formula  space group  case  method  remark  result
La$_2$Pd$_2$ZnSn  Pmc2$_1$  -  r²SCAN+SOC  doubtful: it includes the strain energy of another functional's geometry  mixing energy relative to LaPdZn and LaPdSn in the Pnma structure 16.70 meV atom⁻¹
(10$\bar{1}$0)-oriented Y$_3$Pd$_2$Zn surface  P$\bar{3}$m1  film thickness 4.3 Å  r²SCAN+rVV10  -  vacuum work function 3.1 eV
(0 0 1)-oriented TlIO$_4$ surface  I4$_1$/a  film thickness 12.6 Å  GGA-PBEsol  -  EA 5.4 eV
BaVRuO6  P312  (11-20) surface, 5.1 Å film  r²SCAN  not the ground state  maximum spin magnetic moment on a single atom 0.467 μ_B
V$_3$Al  Pm$\bar{3}$n  Nb$_{\mathrm{Al}}$, 1/8 substitution  PET-MAD-S 1.6 (machine-learned potential)  -  substitution energy E$_{sub}$ 1.2 eV
Zr$_2$PdAu$_3$  P4mm  -  r²SCAN  -  density of electronic states g(E) within roughly 0.4 eV on either side of the Fermi level 0.381 states/eV per atom
RbAg$_2$FeV$_2$O$_8$  P$\bar{3}$  neutral Fe$_{\mathrm{i}}$, periodic cell with 42 atoms  GGA-PBEsol  not the ground state  total magnetization of the cell 17 μ_B; maximum spin magnetic moment on a single atom 3.631 μ_B
Ba$_4$Sr$_4$Ca$_5$  P$\bar{1}$  neutral Ca$_{\mathrm{Ba}}$, periodic cell with 26 atoms  optPBE-vdW  -  density of electronic states g(E) within roughly 0.4 eV on either side of the Fermi level 1.537 states/eV per atom